Formula & Case & Functional & Remark & Height of the sulfur atom over the uppermost atoms of the pristine surface [Å] & Nearest-neighbor S–Ir distance [Å] & Bader charge on S [e] \\
\hline
the transition state for diffusion of S into the stepped Ir(211) surface & 1.4 S atoms/nm², between its most stable site on the surface and that up to 2.15 Å deep & rev-vdW-DF2 & the saddle leads to a state with a displaced host atom & -1.37 & 2.21 & -0.14 \\